Formula	Theory	Remark	Highest occupied level relative to the bulk valence band maximum [eV]	Lowest empty level relative to the bulk conduction band minimum [eV]
Σ5 (001) twist grain boundary in diamond-cubic C	PBEsol	from thin grains and few k-points, so it can be tenths of an eV off	-0.38	-0.54
Σ99 (557)[1-10] symmetric tilt grain boundary in rock-salt MgO	PBEsol	from thin grains and few k-points, so it can be tenths of an eV off; the two grains' band edges are offset, which narrows the gap	0.38	-0.73
Σ19 (532)[-111] symmetric tilt grain boundary in diamond-cubic Ge	r²SCAN	from thin grains and few k-points, so it can be tenths of an eV off; a lower structure may exist; may depend on the cell's size	-0.20	-0.13
Σ13 (320)[001] symmetric tilt grain boundary in rutile SnO2	PBEsol	from thin grains and few k-points, so it can be tenths of an eV off; may depend on the cell's size	-0.07	-0.17
Σ5 (310)[001] symmetric tilt grain boundary in diamond-cubic Si	PBEsol	from thin grains and few k-points, so it can be tenths of an eV off	-0.22	0.13
(301) symmetric tilt boundary about the [010] axis in rutile-phase TiO2	PBEsol	from thin grains and few k-points, so it can be tenths of an eV off; may depend on the cell's size	-0.08	0.09
monoclinic ZrO2 with a (-101) twin boundary	r²SCAN	from thin grains and few k-points, so it can be tenths of an eV off	0.09	-0.05